{"compound": "CsGaGeO₄", "space_group": "P6₃, hexagonal", "method": "r2SCAN meta-GGA", "hull distance [meV atom⁻¹]": 16, "cohesive energy [eV/atom]": 4.68, "theoretical density [g/cm^3]": 4.60}
{"compound": "ordered YMg₀.₅Zn₀.₅", "space_group": "P4/mmm, tetragonal", "method": "r2SCAN meta-GGA", "incompressibility K [GPa]": 50.6}
{"compound": "intermetallic Sr₂Pt₂Sn", "space_group": "Immm, orthorhombic", "method": "r2SCAN meta-GGA", "Pt–Pt nearest-neighbor distance [Å]": 2.73, "nearest-neighbour Pt–Sn distance [Å]": 2.75, "nearest-neighbour Sr–Pt distance [Å]": 3.25}
{"compound": "BaS₂ (barium sulfide)", "space_group": "C2/c, monoclinic", "method": "r2SCAN+rVV10", "modulus of the sulfur nuclear quadrupole coupling e²Qq/h [MHz]": 44.9, "highest NQR transition frequency for S [MHz]": 22.5}
{"compound": "Ba2Pd3Sn4Bi", "space_group": "P-4m2", "method": "r2SCAN meta-GGA", "E_f [eV/atom]": -0.62}
{"compound": "SrIrAs (strontium iridium arsenide)", "space_group": "I4₁md, tetragonal", "method": "r2SCAN meta-GGA", "nearest-neighbour Ir–As distance [Å]": 2.41, "nearest-neighbour Sr–Ir distance [Å]": 3.16}
{"compound": "CaCoTe₂O₈", "space_group": "Cmmm, orthorhombic", "method": "r2SCAN+U", "hull distance [meV atom⁻¹]": 109, "theoretical density [g/cm^3]": 5.44, "ΔHf (incl. SOC) [eV/atom]": -1.539}
{"compound": "Ti4Mo2Si3C3", "space_group": "C2/c", "method": "r2SCAN meta-GGA", "DOS at the Fermi level [per eV per atom]": 0.47}
{"compound": "Li₁₁TiP₅ (lithium titanium phosphide)", "space_group": "Cm, monoclinic", "method": "r2SCAN meta-GGA", "hole effective mass along [010] [m0]": 0.30, "m* of holes at 3° from the a-axis [m0]": 1.7, "hole eff. mass (3° from ab-plane normal) [m0]": 3.1}
{"compound": "Sc₄Sb₂PSe", "space_group": "P2/m, monoclinic", "method": "r2SCAN meta-GGA", "L* (CIELAB colour)": 68, "CIELAB a*": 0.00, "b*": -5, "CIELAB chroma C*": 5}
{"compound": "Cu4AuZn", "space_group": "P21/m", "method": "r2SCAN meta-GGA", "volume-normalised absorption cross-section of a small spherical particle in water over 400–700 nm [μm²/μm³]": 23, "volume-normalised absorption cross-section of a small spherical particle in water over 700–1350 nm [μm²/μm³]": 2.0}
{"compound": "Ba₂MnScS₅ (barium manganese scandium sulfide)", "space_group": "Cmc2₁, orthorhombic", "method": "r2SCAN+rVV10", "VBM-referenced center of mass of the occupied S 3p partial DOS [eV]": -2.16}
{"compound": "La2Cu4Ga3Ge", "space_group": "P-4m2", "method": "r2SCAN meta-GGA", "volume-normalised absorption cross-section of a small spherical particle in water over 400–700 nm [μm²/μm³]": 21, "volume-normalised absorption cross-section of a small spherical particle in water over 700–1350 nm [μm²/μm³]": 5.8}
{"compound": "Rh2ZnSn", "space_group": "P4/mmm", "method": "r2SCAN meta-GGA", "nearest-neighbour Rh–Sn distance [Å]": 2.70, "nearest-neighbour Rh–Zn distance [Å]": 2.70}
{"compound": "Bi24O33(AsO4)2", "space_group": "P222", "method": "r2SCAN meta-GGA", "hull distance [meV atom⁻¹]": 3, "cohesive energy [eV/atom]": 3.97, "theoretical density [g/cm^3]": 8.87, "ΔHf (incl. SOC) [eV/atom]": -1.175}
{"compound": "ScMgNiGa", "space_group": "F-43m", "method": "r2SCAN meta-GGA", "real part of the dielectric function at 633 nm": -1.3, "ε2 at 633 nm": 8.5}